Computed values

- monoclinic Ba₂O₅Y₂ in C2/m, No. 12, (010) face, d_slab = 8.5 Å: r2SCAN+SOC electron affinity 0.70 eV
- SrLaIr2Ge4 in Amm2, (010) surface, 4.4 Å film: PET-OMAD-S (machine-learned potential) surface energy 0.94 J/m2
- hexagonal Ag₃Ga₃In in P6₃/mmc, No. 194, (0001) face, d_slab = 4.7 Å: r2SCAN work function 4.39 eV
- tetragonal As₄CaCo₄La in P4/mmm, No. 123, (101) face, d_slab = 3.7 Å: PBEsol+SOC magnetic moment 0.25 μB/atom